Simulation summary

| Formula | Symmetry | System | Method | Remark | RPBE dissociative adsorption energy of H$_2$ (adjacent fragments) [eV] |
|---|---|---|---|---|---|
| monoclinic CdAg$_4$Ge$_2$S$_7$ | No. 9 | (010)-oriented surface | RPBE | on (010), next to Ag and S | 0.19 |
| ErMn2Ge2 (103) surface | #139 | - | RPBE | on (103), next to Er, Ge and Mn | 0.08 |
| orthorhombic Pd$_{13}$Mo$_3$ | No. 38 | (111)-oriented surface | RPBE | on the MoPd3 side of (111), next to Mo and Pd | -0.97 |